At the r²SCAN + spin-orbit coupling + Boltzmann transport with a constant mean free path level, TlS (R-3m) (r2SCAN structure) (remark: not checked against measurements; without dispersion, so weakly bound layers or chains may lie too far apart; its Fermi surface is small, so slight doping could change this greatly; it has a gap, or nearly one, in some functional, so may be no metal) shows a three-axis average of the transverse orbital MR at a field-mean free path product of 100 T nm of 3.6 %, a three-axis average of the transverse orbital MR at a field-mean free path product of 1000 T nm of 190 %, a longitudinal orbital magnetoresistance Δρ/ρ at Bℓ = 100 T nm, averaged over three axes of 0.78 % and a longitudinal orbital magnetoresistance Δρ/ρ at Bℓ = 1000 T nm, averaged over three axes of 11 %.
According to r²SCAN ΔSCF on r²SCAN+rVV10 geometries, a Cl atom (bonded to Si; Cl-Si 2.03 Å; one of 4 alike) of intact adsorbed Si2Cl6 on amorphous Al2O3 bearing 7.2 OH groups per square nanometer (coverage = 0.90/nm2) (remark: not checked against measurements; one small patch, and a learned potential made the glass; the surface is metastable, as it has a lower form; a bond of the surface opens) has a Cl 2p3/2 core-electron binding energy shift (ΔCEBE) relative to Cl bound to Si in an isolated Si2Cl6 molecule of -1.65 eV, a ΔBE_initial(Cl 2p3/2) vs. Cl bonded to Si in Si2Cl6(g) of -0.91 eV and a Cl 2p3/2 final-state shift (screening part only) vs. Si-bonded Cl in Si2Cl6(g) of -0.74 eV.
According to PBEsol with a finer k-mesh on r²SCAN+rVV10 geometries, a tetragonal PbTiO3(001) thin film (space group P4mm) with platinum (001) top and bottom electrodes shorted together (25 cation planes thick, ending in PbO, fcc Pt strained to fit the film, abrupt single-domain model) (remark: the same calculation in r2SCAN+rVV10 missed its lab check; includes any change in the interface's bonding) has a ΔφBn on switching P from pointing toward the electrode to pointing away from it of 0.33 eV.
According to r²SCAN+rVV10, hydroxylated rutile SnO2(110), with 4.7 terminal OH and 4.7 bridging OH per nm², after adsorbing 0.8 HF per nm² (1.29 nm² slab cell) (remark: from a provisional projection; sensitive to the slab's thickness) has a ⟨ICOHP⟩ of H–O bonds, added H bound to 1 O of -9.23 eV and a mean BO(H–O) by ICOBI, added H bonded to 1 O of 0.81.
According to scalar-relativistic r²SCAN, a free pair of neutral nitrogen and palladium atoms (unrestricted formalism, lowest electronic state obtained) (remark: spin-contaminated, so the true ground state's may differ) has a number of spin-up minus spin-down electrons with the atoms 0.15 Å apart of 1.
At the HSE06 ΔSCF on r²SCAN+rVV10 geometries level, a C atom (in C2H7InNO; bonded to 3 H and N; one of 2 alike) of the adsorbed product of the step O-In(NMe2)2* + H2O → O-In(NMe2)(OH)* + HNMe2 (earlier: In(NMe2)3 monomer binds at O-H and loses NMe2 as HNMe2) on amorphous InGaZnO4 bearing 6.9 OH groups per square nanometer (coverage = 0.86/nm2) (remark: its lab check passed, but had no case like this; one small patch, and a learned potential made the glass; the surface is metastable, as it has a lower form; the product may have lower forms) shows a BE(C 1s) relative to E_vac of the surface prior to adsorption (single-line experimental calibration) of 290.83 eV.
According to HSE06+D3(BJ)//r²SCAN+rVV10, a 6-atom Rh cluster on monolayer WS2 (lowest form found, unreacted with the surface) (remark: the same calculation in r2SCAN+rVV10 missed its lab check) has an Eb/n relative to isolated adatoms (positive = attractive) of 0.78 eV, a mean adsorption energy per atom relative to free atoms (positive = exothermic) of 3.24 eV and an energy cost of dividing into two surface-bound clusters with 4 and 2 atoms of 1.59 eV.
According to transition-state theory on r²SCAN+rVV10, the reaction MoCl5 → MoCl4* + Cl* at a full inhibitor layer of acetylacetone (enol) (bound by Hacac → C5H7O2* + ½ H2; 2.5 per nm²), less one molecule per cell, on bare Ru(0001) (1.57 nm² cell, gas at 10 Pa) (remark: not checked against measurements; with estimated vibrations) has a log10 of the net rate per site in s⁻¹ at 250 °C, for this reaction in the absence of competing ones of 4.1, a log10 of the net rate per site in s⁻¹ at 400 °C, for this reaction in the absence of competing ones of 4.1 and a log10 of the net rate per site in s⁻¹ at 550 °C, for this reaction in the absence of competing ones of 4.0.
At the PBE0-D3(BJ)//ωB97X-D3(BJ) level, gaseous GeCl3(O2CH) (name: trichloro(formato)germane) (remark: not checked against measurements) shows a vertical ionization potential of 10.99 eV, an adiabatic ionization potential of 10.23 eV, a vertical electron affinity EA_v of 0.49 eV, an adiabatic electron affinity of 2.00 eV and a negative-ion vertical detachment energy of 3.69 eV.
According to r2SCAN, Mg_In in bixbyite In2O3 (Ia-3, no. 206) (-1 charge state, on the C2 indium site) has a Mg displacement from the ideal lattice site of 0.01 Å.
According to optB88-vdW//rev-vdW-DF2, the surface reaction Mo(NH3)F2(ads) → MoF2(ads) + NH3(ads) on Mo/N-terminated β-Mo2N(001) (remark: the same calculation in rev-vdW-DF2 missed its lab check) has an activation energy (Ea) relative to the adsorbed reactant state of 0.70 eV.
According to r²SCAN-D4//ωB97X-D3(BJ), gaseous ZnEt(OtBu) (name: (tert-butoxo)(ethyl)zinc) (remark: not checked against measurements) has a vertical ionization potential of 8.66 eV and an adiabatic ionization potential of 8.41 eV.
At the transition-state theory on r²SCAN+rVV10 level, tetrakis(dimethylamido)hafnium adsorbed on a full inhibitor layer of 1,3-dimethylimidazol-2-ylidene (bound by IMe + H* → C5H9N2*; 0.7 per nm²) on amorphous SiO2 surface bearing 4.1 OH groups per nm² (in-plane cell area 1.45 nm²) (remark: not checked against measurements; one patch of a glass that a learned potential made; the slab has a lower form; with estimated vibrations) shows an activation energy of non-dissociative desorption at 250 °C (Arrhenius) of 1.30 eV, a log₁₀ of the Arrhenius prefactor for desorption of the intact molecule, in s⁻¹, at 250 °C of 22.3, a log10 of the molecular desorption rate constant in s⁻¹ at 150 °C of 6.8, a log10 of the molecular desorption rate constant in s⁻¹ at 250 °C of 9.8 and a log10 of the molecular desorption rate constant in s⁻¹ at 350 °C of 11.8.
At the transition-state theory on optB88-vdW//r²SCAN+rVV10 (no better than guessing on published processes) level, the initial uptake of bis(ethylcyclopentadienyl)ruthenium after the inhibitor aniline (100 Pa; a full layer wherever it stays) on bare WC(0001), ending in W versus methylated amorphous SiO2 (a model of SiOCH), with 2.8 Si-CH3 and 1.4 OH per nm² (p_precursor = 10 Pa) (remark: r2SCAN+rVV10 missed its lab check on sticking probabilities; first steps on ideal surfaces, not a film's selectivity; one patch of a glass that a learned potential made; the limits are for a further step that takes 1 s or no time; the slab may have a lower form; this approach missed its lab check on selectivity; uptake on SiOCH is rough; uptake on WC(0001) may be too high) shows a lower limit of lg(r_WC(0001)/r_SiOCH) at 150 °C of 6.0 and an upper end of the estimated range of log10 of the WC(0001)-to-SiOCH uptake rate ratio at 150 °C of 9.7.
According to HSE06 on r²SCAN geometries, 4H-SiC (P63mc) with Sb on 1.56% of the Si sites (7.6×10²⁰ cm⁻³) (periodic array of neutral dopants, site beside 4 C (hexagonal), at the undoped r2SCAN lattice, site symmetry 3m, no spin-orbit coupling) (remark: not checked against measurements; another form is close in energy, and other methods may prefer it) has a Fermi level position above the CBM of 0.286 eV.
According to RPBE on rescaled rev-vdW-DF2 geometries, a single Ge-for-Mo substitution 1.2 Å deep in the Si-terminated (10-11) slab of hexagonal MoSi2 (structural relaxation displaces germanium from the site) (remark: the same calculation in rev-vdW-DF2 missed its lab check on pure metals) has an E_sub (Ge replacing Mo, solid Ge and Mo as references) of 2.15 eV and an energy of segregation from the corresponding site 4.6 Å deep to this site (negative if favorable) of -2.42 eV.